Calculated properties

| compound | space group | system | theory | remark | result | lab value |
|---|---|---|---|---|---|---|
| AlB3N4 | P-6m2 | - | PET-OMat-S (machine-learned potential) | doubtful: it includes the strain energy of another functional's geometry | E_form -0.63 eV/atom | - |
| ordered Ga0.25Al0.75As | Amm2 | uniaxial strain ε = +3% along [100] | HSE06@PBE | - | calculated smallest direct gap 1.612 eV | unstrained Ga0.25Al0.75As (alloy, F-43m): smallest direct gap = 2.42 eV (300 K, Schottky barrier photoresponse) |
| PdTi3Ge2Si2 | Pm | - | MACE-MPA-0 (machine-learned potential) | without LO-TO splitting | highest optical phonon frequency at Γ 282 cm-1 | - |
| GaBiO3 | R-3 | in the BiInO3 lattice | revPBE | - | calculated band-gap energy 1.33 eV | - |